First-principles data

We ran r²SCAN on Al-site Hg in tetragonal Ti-Co-Al compound Ti3Co4Al (P4/mmm) (1 in 4) (remark: doubtful: two programs disagree under PBEsol) and found that its net μ_spin per cell is 10.87 μ_B.